{"formula": "Rb2AgPuCl6", "sg": "I4/m", "xc": "r²SCAN+U", "enthalpy of formation [eV/atom]": -2.0}
{"formula": "LiFeSi2O6", "sg": "P21/c", "xc": "r²SCAN+U", "enthalpy of formation [eV/atom]": -2.7}